According to r²SCAN, ZnCuS₂ [P4̄m2] (remark: doubtful: the cell and its end members may not have kept one structure) has a mixing enthalpy with respect to F4̄3m ZnS and F4̄3m CuS of 53.35 meV per atom.